- first intermediate in the aqueous cleavage of the Ge-Ge bond of Ge(OH)2-Ge on an edge of a ten-atom cage cut from germanium and capped with H, as on a (100) face (a cluster model of germanium) by OH⁻, 3 further explicit waters, etchant at 1 mol/L, associative path; at this point: adduct: ωB97M-V/SMD//B3LYP-D4 Ge-Ge Wiberg bond order (bond to the leaving group) 0.90, intrinsic atomic orbital charge on the central Ge 0.97 e, intrinsic atomic orbital charge on the leaving Ge 0.00 e
- first intermediate in the aqueous cleavage of the Ge-Ge bond of Ge(OH)2F-GeH3 (a cluster model of germanium) by water, 3 further explicit waters, in pure water, associative path; at this point: adduct: ωB97M-V/SMD//B3LYP-D4 Ge-Ge Wiberg bond order (bond to the leaving group) 0.90, intrinsic atomic orbital charge on the central Ge 1.37 e, intrinsic atomic orbital charge on the leaving Ge 0.25 e
- the third transition state in the aqueous oxidation of the Ge-Ge bond of GeH2(OH)-GeH3 (a cluster model of germanium) by H2O2 with HCl, 3 further explicit waters, etchant at 1 mol/L, its parts already together, multistep oxidation; at this point: 2 Ge-O bonds form, Ge-Ge breaks and O-O breaks: ωB97M-V/SMD//B3LYP-D4 (remark: probably too high, as this functional overestimates saddles with a long O-O bond) Ge-Ge Wiberg bond order (bond to the leaving group) 0.69, intrinsic atomic orbital charge on the central Ge 0.77 e, intrinsic atomic orbital charge on the leaving Ge 0.36 e, Ge-O Wiberg bond order (forming bond) 0.07